A Zn atom (bonded to 4 O; 3.60 Å from the defect) at an O vacancy (charge 0; the missing O was bonded to 1 Ga and 2 Zn; nearest metals Ga at 1.5 Å, Zn at 1.5 Å, Zn at 2.2 Å, Ga at 3.2 Å and Ga at 3.6 Å) in glassy InGaZnO4 was studied in r²SCAN (remark: not checked against measurements; a learned potential made the glass; with the core hole its sign may differ), where its initial-state Zn 1s binding-energy shift (relative to its element's mean in the defect-free film) equals -0.11 eV and its initial-state Zn 1s binding-energy shift (relative to the same atom without the defect) equals 0.00 eV.